Computed values

Task: estimate the r²SCAN result for AuCuBa2 (Pmc21).
Answer: imaginary part of the interband dielectric function at 3 eV 6.3 and imaginary part of the interband dielectric function at 5 eV 3.8

Task: estimate the r²SCAN result for GaNiZr4 (I422).
Answer: imaginary part of the interband dielectric function at 3 eV 13 and imaginary part of the interband dielectric function at 5 eV 8.8

Q: What does r²SCAN give for AlY4Si4 (C2/m)?
A: The imaginary part of the interband dielectric function at 0.5 eV is 52, the imaginary part of the interband dielectric function at 0.75 eV is 24, the imaginary part of the interband dielectric function at 1 eV is 15, the imaginary part of the interband dielectric function at 1.25 eV is 17, the imaginary part of the interband dielectric function at 1.5 eV is 17 and the imaginary part of the interband dielectric function at 2 eV is 18.

Task: estimate the r²SCAN result for Sn3Ca2Sr5N2 (Cmmm).
Answer: imaginary part of the interband dielectric function at 3 eV 12 and imaginary part of the interband dielectric function at 5 eV 4.6

Q: What does r²SCAN give for AuNi3La4 (Pmm2)?
A: The imaginary part of the interband dielectric function at 0.5 eV is 60, the imaginary part of the interband dielectric function at 0.75 eV is 32, the imaginary part of the interband dielectric function at 1 eV is 24, the imaginary part of the interband dielectric function at 1.25 eV is 22, the imaginary part of the interband dielectric function at 1.5 eV is 22 and the imaginary part of the interband dielectric function at 2 eV is 20.

Task: estimate the r²SCAN result for Nd2BiO2 (I4/mmm).
Answer: imaginary part of the interband dielectric function at 3 eV 1.7 and imaginary part of the interband dielectric function at 5 eV 9.8

Task: estimate the r²SCAN result for In4CuPd15 (P4/mmm).
Answer: imaginary part of the interband dielectric function at 0.5 eV 121, imaginary part of the interband dielectric function at 0.75 eV 61, imaginary part of the interband dielectric function at 1 eV 30, imaginary part of the interband dielectric function at 1.25 eV 24, imaginary part of the interband dielectric function at 1.5 eV 23 and imaginary part of the interband dielectric function at 2 eV 22

Q: What does r²SCAN give for GaZn2PtBa (Imm2)?
A: The imaginary part of the interband dielectric function at 3 eV is 7.9 and the imaginary part of the interband dielectric function at 5 eV is 4.1.

Task: estimate the r²SCAN result for ZnRhHf2 (P4/mmm).
Answer: imaginary part of the interband dielectric function at 0.5 eV 34, imaginary part of the interband dielectric function at 0.75 eV 29, imaginary part of the interband dielectric function at 1 eV 41, imaginary part of the interband dielectric function at 1.25 eV 34, imaginary part of the interband dielectric function at 1.5 eV 23 and imaginary part of the interband dielectric function at 2 eV 20

Task: estimate the r²SCAN result for Co2ErGe2 (I4/mmm).
Answer: imaginary part of the interband dielectric function at 0.5 eV 58, imaginary part of the interband dielectric function at 0.75 eV 30, imaginary part of the interband dielectric function at 1 eV 23, imaginary part of the interband dielectric function at 1.25 eV 18, imaginary part of the interband dielectric function at 1.5 eV 14 and imaginary part of the interband dielectric function at 2 eV 13

Q: What does r²SCAN give for Sc3Au4Sn4 (Immm)?
A: The imaginary part of the interband dielectric function at 3 eV is 18 and the imaginary part of the interband dielectric function at 5 eV is 6.7.

Task: estimate the r²SCAN result for PtCaGe (Imm2).
Answer: imaginary part of the interband dielectric function at 0.5 eV 18, imaginary part of the interband dielectric function at 0.75 eV 13, imaginary part of the interband dielectric function at 1 eV 11, imaginary part of the interband dielectric function at 1.25 eV 21, imaginary part of the interband dielectric function at 1.5 eV 26 and imaginary part of the interband dielectric function at 2 eV 17